tetragonal KMgYN2 in P-4m2, under 4 GPa
functional: revPBE+SOC
computed direct band gap: 1.882 eV

α-anhydrous cadmium sulfate, +1.5% biaxial strain parallel to (001)
functional: PBE0@PBE
computed direct band gap: 5.755 eV

monoclinic WMo3O12 in Pm, (001) biaxial strain, ε∥ = +1.5%, ε⊥ = 0
functional: PBE0
computed direct band gap: 4.534 eV

InAl3Sb4 in Pmm2, -1.5% biaxial strain in the (100) plane
functional: HSE06@PBE
computed direct band gap: 1.464 eV